DFT results

GaBPAs (Pmm2); TASK; conduction-band effective mass: 0.25 m_0
3R-Lu₂CCl₂, -2% axial strain in the [1-100] direction; TASK (remark: doubtful); conduction-band effective mass: 0.50 m_0
BaLuO6I (P312); WC; conduction-band effective mass: 0.59 m_0
TlLaIn₂Cl₆ (R3); r2SCAN meta-GGA (remark: doubtful: it relaxed to a cell whose proportions differ from the given one's by over 8%); conduction-band effective mass: 1.42 m_0
NiAs-type BaO, under biaxial strain of -1% in the (10-10) plane; DFT (PBEsol) (remark: doubtful); conduction-band effective mass: 0.52 m_0; vs observed: unstrained BaO (phase not stated): electron mass = 0.86 m_e (500 to 700 K, polaron, Hall mobility)
C₂H₁₈CdN₂O₁₂S₂ (P-1), under 1 GPa pressure; TASK; conduction-band effective mass: 1.01 m_0
C4H8N2S2 (C2/c), at 4 GPa; HSE06+D3; conduction-band effective mass: 1.65 m_0
C₁₂H₁₂O₄ (C2/m), under 4.5 GPa pressure; r2SCAN meta-GGA (remark: doubtful); conduction-band effective mass: 5.01 m_0
Rb₆GaBAs₄ (C2), in the Cs₆GaBAs₄ lattice; r2SCAN meta-GGA; conduction-band effective mass: 0.36 m_0
HfTeHI (R3m); r2SCAN+D3(BJ); conduction-band effective mass: 0.65 m_0
HgZn3SSe3 (Cm); r2SCAN meta-GGA; conduction-band effective mass: 0.10 m_0
TiRhCoGe (R3m), -1.6% biaxial strain in the (0001) plane; DFT (PBEsol) (remark: doubtful: the gap is so narrow that the bands may be inverted); conduction-band effective mass: 0.61 m_0
Ba₂SrSn₂O₇ (I4/mmm), under 15 GPa pressure; HSE06 hybrid DFT; conduction-band effective mass: 0.38 m_0
thiourea (CH4N2S) (Pnma), at 6 GPa; r2SCAN+D4; conduction-band effective mass: 1.18 m_0
Cu2SiSe3 (P21/c), -0.75% biaxial strain in the (001) plane; DFT (PBEsol); conduction-band effective mass: 0.12 m_0
C₂H₈ZnN₂O₄Te₂ (P2₁/c), under 8 GPa pressure; r2SCAN meta-GGA (remark: doubtful); conduction-band effective mass: 0.89 m_0